First-principles data

1. o-HfO2 (space group Pca2_1), N(O)-Sr(Hf) complex, charge +2, at a 3-fold site of O, C1 symmetry, local vibrational mode: the highest of 2: PBEsol at r2SCAN's lattice (remark: its lab check passed, but had no case like this) harmonic vibrational frequency 1108 1/cm
2. OH-terminated α-cristobalite SiO2(101) with 4.9 single Si-OH groups per nm², band of the Si-O stretch of OH bonded to Si (the higher in wavenumber of 2 such; one mode per cell) at the reacting site before the step Hf-O-H* + SiMe3(NMe2) → Hf-O-SiMe3* + HNMe2 (earlier: HfCl4 binds at O-H and loses Cl as HCl, then H2O replaces the grafted group's Cl with OH, releasing HCl (three times)), A_cell = 1.6 nm²: PBEsol (remark: such values missed their lab check in r2SCAN+rVV10) harmonic frequency 944 1/cm
3. β-Si3N4(0001) with NH2 and NH coverages of 6.0 and 6.0 nm⁻², band of the wag of CH2 bonded to C and Ru (the higher in wavenumber of 2 such; one mode per cell) at the reacting site after the step Ru(dmbd)(CO)3 → Ru(dmbd)(CO)2* + CO (dmbd = 2,3-dimethylbutadiene), A_cell = 1.5 nm²: PBEsol (remark: such values missed their lab check in r2SCAN+rVV10; the product may have lower forms) harmonic frequency 948 1/cm
4. pristine Ru(0001) slab, band of the Co-C stretch of C bonded to Co, O and three Ru (one mode per cell) at the reacting site after the step CoCp(CO)2 → Co(C5H5)(CO)* + CO*, A_cell = 1.0 nm²: rev-vdW-DF2 (remark: such values missed their lab check in r2SCAN+rVV10; the product may have lower forms) harmonic frequency 548 1/cm
5. amorphous InGaZnO4 with 6.9 OH per nm², gain peak (mostly the O-H stretch of hydrogen-bonded OH bonded to Ga and In) in the infrared difference spectrum (after less before, reacting groups only, field normal to the surface, 20 cm-1 line width) of the step O-H* + TiCl4 → O-TiCl3* + HCl, 1.2 nm² cell: r2SCAN+rVV10 (remark: such values missed their lab check in r2SCAN+rVV10; one small patch, and a learned potential made the glass; the product may have lower forms) harmonic frequency 3585 1/cm
6. bixbyite In2O3 (space group Ia-3), F on O's site next to Si on In's site, charge +2, C1 symmetry, local vibrational mode: the highest of 5, mainly a stretch of O-Si: r2SCAN (remark: its lab check passed, but had no case like this) harmonic vibrational frequency 803 1/cm, harmonic LVM frequency ω with ³⁰Si instead of ²⁸Si as the defect Si atom 794 1/cm, ¹⁸O-labelled mode wavenumber in the harmonic approximation (label replacing one ¹⁶O at 1.67 Å from the Si of the defect) 779 1/cm
7. H/Si(110) (H-capped everywhere but the reacting site), band of the Si-H stretch of SiH bonded to three Si (mixed with the As-H stretch of AsH2 bonded to Si; 3 modes per cell) at the reacting site after the step AsH3(g) → AsH2* + H* (at two bonded surface atoms (bare Si and bare Si)), A_cell = 1.3 nm²: rev-vdW-DF2 (remark: the product may have lower forms) intensity-weighted centroid of the harmonic frequencies 2082 1/cm
8. hexagonal GaN, S(N)-V(N) complex, charge 0, Cs symmetry, local vibrational mode: the highest of 3, mainly a stretch of Ga-S, in a phonon gap: PBEsol at r2SCAN's lattice (remark: its lab check passed, but had no case like this; the structure may be metastable in r2SCAN) harmonic vibrational frequency 371 1/cm